Calculated properties

[r2SCAN-D4//ωB97X-D3(BJ)] gas-phase electron-impact dissociative ionization SiCl(NH2)3 + e⁻ → Cl⁺ + Si(NH2)3 + 2e⁻ (remark: not checked against measurements): 0 K thermochemical limit for the reaction = 18.01 eV
[ωB97M-V//ωB97X-D3(BJ)] dissociative ionization of gaseous ZrF4(AsH3) by electron impact to give ZrF4 + AsH3⁺ + 2 e⁻ (remark: not checked against measurements): 0 K thermochemical limit for the reaction = 9.99 eV
[r2SCAN-D4//ωB97X-D3(BJ)] the gas-phase dissociative ionization e⁻ + RuCp(SiH3)(CO) → RuCp(CO) + SiH3⁺ + 2 e⁻ (remark: not checked against measurements): 0 K thermochemical limit for the reaction = 11.73 eV
[ωB97M-V//ωB97X-D3(BJ)] gas-phase electron-impact dissociative ionization WCl2(OH) + e⁻ → Cl⁺ + WCl(OH) + 2e⁻ (remark: not checked against measurements; a ground state's spin is unsure): 0 K thermochemical limit for the reaction = 17.10 eV
[ωB97M-V//ωB97X-D3(BJ)] loss of F⁻ from CFI on gas-phase electron attachment to leave neutral CI (remark: not checked against measurements): 0 K thermochemical limit for the reaction = 1.70 eV
[CCSD(T)//ωB97X-D3(BJ)] dissociative ionization of gaseous In(SiH3)2 by electron impact to give In(SiH3) + SiH3⁺ + 2 e⁻ (remark: not checked against measurements): 0 K thermochemical limit for the reaction = 9.27 eV
[r2SCAN-D4//ωB97X-D3(BJ)] gas-phase dissociative electron attachment e⁻ + IrCp(SMe2) → Ir(SMe2)⁻ + Cp (remark: not checked against measurements; a ground state's spin is unsure): 0 K thermochemical limit for the reaction = 2.91 eV
[B2GP-PLYP-D3(BJ)//ωB97X-D3(BJ)] OH⁻ + Zr(OH) fragmentation channel in DEA to gaseous Zr(OH)2 (remark: not checked against measurements; a ground state's spin is unsure; spin-contaminated): 0 K thermochemical limit for the reaction = 3.74 eV
[PBE0-D3(BJ)//ωB97X-D3(BJ)] gas-phase dissociative ionization e⁻ + SnMeBr2 → SnMeBr⁺ + Br + 2 e⁻ (remark: not checked against measurements): 0 K thermochemical limit for the reaction = 10.43 eV
[B2GP-PLYP-D3(BJ)//ωB97X-D3(BJ)] gas-phase DEA reaction SiFBr + e⁻ → SiBr⁻ + F (remark: not checked against measurements): 0 K thermochemical limit for the reaction = 4.91 eV
[ωB97M-V//ωB97X-D3(BJ)] gas-phase electron-impact dissociative ionization CdBr + e⁻ → Cd⁺ + Br + 2e⁻ (remark: not checked against measurements): 0 K thermochemical limit for the reaction = 10.29 eV
[ωB97M-V//ωB97X-D3(BJ)] gas-phase DEA reaction CoCl2(AsH3) + e⁻ → CoCl(AsH3)⁻ + Cl (remark: not checked against measurements; a ground state's spin is unsure; spin-contaminated): 0 K thermochemical limit for the reaction = 3.06 eV
[ωB97M-V//ωB97X-D3(BJ)] gas-phase dissociative electron attachment e⁻ + SiMe2(NHSiMe3) → SiMe2 + NHSiMe3⁻ (remark: not checked against measurements): 0 K thermochemical limit for the reaction = 1.81 eV
[r2SCAN-D4//ωB97X-D3(BJ)] loss of Br⁻ from SnOBr2 on gas-phase electron attachment to leave neutral SnOBr (remark: not checked against measurements): 0 K thermochemical limit for the reaction = -0.92 eV
[PBE0-D3(BJ)//ωB97X-D3(BJ)] electron-induced dipolar dissociation of gaseous SbOCl into Cl⁻ and SbO⁺ (remark: not checked against measurements): 0 K thermochemical limit for the reaction = 8.11 eV
[CCSD(T)//ωB97X-D3(BJ)] gas-phase dissociative electron attachment e⁻ + NiPr2 → NiPr + iPr⁻, parent molecule: diisopropylaminyl radical (remark: not checked against measurements): 0 K thermochemical limit for the reaction = 3.34 eV
[B2GP-PLYP-D3(BJ)//ωB97X-D3(BJ)] gas-phase dissociative ionization e⁻ + MoO2MeCl → Mo(O)MeCl + O⁺ + 2 e⁻ (remark: not checked against measurements): 0 K thermochemical limit for the reaction = 20.38 eV
[PBE0-D3(BJ)//ωB97X-D3(BJ)] gas-phase ion-pair formation e⁻ + MoO(acac)2 → MoO(acac)⁺ + acac⁻ + e⁻, acac: acetylacetonato (remark: not checked against measurements): 0 K thermochemical limit for the reaction = 7.91 eV
[PBE0-D3(BJ)//ωB97X-D3(BJ)] gas-phase dissociative electron attachment e⁻ + Si2H5(NiPr2) → SiH3SiHN(CH(CH3)2)2 + H⁻, parent molecule: (diisopropylamino)disilane (remark: not checked against measurements): 0 K thermochemical limit for the reaction = 2.83 eV
[CCSD(T)//ωB97X-D3(BJ)] gas-phase ion-pair formation e⁻ + OPh → Ph⁺ + O⁻ + e⁻, parent molecule: phenoxyl radical (remark: not checked against measurements): 0 K thermochemical limit for the reaction = 12.18 eV
[r2SCAN-D4//ωB97X-D3(BJ)] electron-impact cracking of SnHBr2 gas to SnBr2⁺ + H + 2e⁻ (remark: not checked against measurements): 0 K thermochemical limit for the reaction = 10.54 eV
[CCSD(T)//ωB97X-D3(BJ)] gas-phase dissociative electron attachment e⁻ + SiH3(iPr) → SiH2(iPr)⁻ + H (remark: not checked against measurements): 0 K thermochemical limit for the reaction = 2.65 eV
[PBE0-D3(BJ)//ωB97X-D3(BJ)] gas-phase electron-impact dissociative ionization B2(OH)4 + e⁻ → H⁺ + HOB(OH)B(O)OH + 2e⁻, parent molecule: tetrahydroxydiboron (remark: not checked against measurements): 0 K thermochemical limit for the reaction = 17.97 eV
[B2GP-PLYP-D3(BJ)//ωB97X-D3(BJ)] loss of Cl⁻ from MoO2ClBr on gas-phase electron attachment to leave neutral MoO2Br (remark: not checked against measurements): 0 K thermochemical limit for the reaction = 0.86 eV
[B2GP-PLYP-D3(BJ)//ωB97X-D3(BJ)] loss of H⁻ from GeH2Cl2 on gas-phase electron attachment to leave neutral GeHCl2 (remark: not checked against measurements): 0 K thermochemical limit for the reaction = 2.84 eV
[CCSD(T)//ωB97X-D3(BJ)] the gas-phase ion-pair formation e⁻ + MoBr2(CO)2 → MoBr2(CO)⁻ + CO⁺ + e⁻ (remark: not checked against measurements): 0 K thermochemical limit for the reaction = 13.07 eV
[PBE0-D3(BJ)//ωB97X-D3(BJ)] gas-phase electron-impact dissociative ionization RhOI + e⁻ → O⁺ + RhI + 2e⁻ (remark: not checked against measurements): 0 K thermochemical limit for the reaction = 17.46 eV
[B2GP-PLYP-D3(BJ)//ωB97X-D3(BJ)] the gas-phase dissociative ionization e⁻ + InCl2(OPh) → InCl2⁺ + OPh + 2 e⁻ (remark: not checked against measurements; spin-contaminated): 0 K thermochemical limit for the reaction = 10.55 eV
[CCSD(T)//ωB97X-D3(BJ)] gas-phase ion-pair formation e⁻ + InH2(tBu) → InH(tBu)⁺ + H⁻ + e⁻ (remark: not checked against measurements): 0 K thermochemical limit for the reaction = 8.24 eV
[PBE0-D3(BJ)//ωB97X-D3(BJ)] gas-phase dissociative ionization e⁻ + Si(OH)2(OMe) → Si(OH)2 + OCH3⁺ (rearranged) + 2 e⁻ (remark: not checked against measurements): 0 K thermochemical limit for the reaction = 10.17 eV
[B2GP-PLYP-D3(BJ)//ωB97X-D3(BJ)] the gas-phase dissociative electron attachment e⁻ + SnMe2(vinyl) → SnMe(vinyl)⁻ + CH3 (remark: not checked against measurements): 0 K thermochemical limit for the reaction = 0.65 eV
[r2SCAN-D4//ωB97X-D3(BJ)] gas-phase dissociative ionization e⁻ + ZnEt(iBu) → Zn(iBu) + C2H5⁺ + 2 e⁻ (remark: not checked against measurements): 0 K thermochemical limit for the reaction = 10.87 eV